DFT results

CsCaBiO3 (P21/m) was studied in r2SCAN+rVV10, where its mean Bader charge (Cs) equals 0.80 e, its mean Bader charge (Ca) equals 1.57 e, its mean Bader charge (Bi) equals 1.68 e and its mean Bader charge (O) equals -1.35 e.
Sr3Pt8Sn (R3m, no. 160) was studied in r²SCAN, where its absorption of a small sphere in water (400 to 700 nm) equals 15 μm²/μm³ and its absorption of a small sphere in water (700 to 1350 nm) equals 5.6 μm²/μm³.